tetragonal Ba2Zn4InGe3 (P-4m2), neutral vacancy on the Zn sublattice (site 1 of 3), 30-atom supercell, elemental reference states; r2SCAN meta-GGA; formation energy: 0.9 eV
cubic Ca3YAu4 (Im-3m), neutral vacancy on the Ca sublattice, 32-atom supercell, elemental reference states; BEEF-vdW (remark: doubtful: it includes the strain energy of another functional's geometry); formation energy: 1.7 eV
monoclinic TaNbO5 (C2), neutral vacancy on the Nb sublattice, 28-atom supercell, elemental reference states; r2SCAN meta-GGA; formation energy: 13.8 eV
Hf2Nb4CN5 (P3m1), neutral Hf vacancy (next to 6 N), 48-atom cell, from the pure elements; MACE-MPA-0 (machine-learned potential); formation energy: 3.1 eV
monoclinic FeMn2S4 (Cm), neutral antisite Fe on the Mn sublattice (4-fold site), 28-atom supercell, elemental reference states; r2SCAN meta-GGA (remark: doubtful: it includes the strain energy of another functional's geometry); formation energy: 0.9 eV
triclinic Pd2Ag5 (P-1), neutral vacancy on the Ag sublattice (next to 6 Ag and 6 Pd), in the silver-rich limit, using a cell of 28 atoms; r2SCAN+SOC (remark: doubtful: it includes the strain energy of another functional's geometry); formation energy: 1.3 eV
TiMnTe4 (P-3m1), neutral Mn vacancy, 24-atom cell, from the pure elements; r2SCAN meta-GGA (remark: doubtful: it includes the strain energy of another functional's geometry); formation energy: 2.6 eV
orthorhombic PdAg2 (Pnma), neutral vacancy on the Ag sublattice (site 2 of 2), in the palladium-rich limit, using a cell of 36 atoms; r2SCAN+D3(BJ) (remark: doubtful: it includes the strain energy of another functional's geometry); formation energy: 1.2 eV